With r2SCAN + T-matrix and Boltzmann transport, we obtain for a Si atom occupying an In lattice site (Si_In) in ZnInGaO4 [No. 160] (ordered model, charge +1, no free-carrier scattering, averaged over directions) (remark: this method missed its lab check on dopants that give free carriers; the defect's scattering is probably a little low; the real, disordered material conducts heat much less well) a defect concentration giving ΔκL/κL,0 = −10% at 300 K of 8e+19 cm^-3.
Calculations on a Zr atom (in C8H25N4Zr; bonded to 4 N, and to O of the surface) of reacted Zr(NMe2)4 (turned into C8H25N4Zr (with H from the slab, on O)) on α-quartz SiO2(0001) with 9.7 geminal silanols per nm² (coverage 0.70 per nm²) with r2SCAN+rVV10 (remark: other products may be lower) yield a shortest Zr–N bond of 2.02 Å, a longest Zr–N bond of 2.41 Å, a Zr–O(surf) bond length of 2.18 Å and a height z (z = 0 at the top heavy atom of the adsorbate-free surface) of 2.5 Å.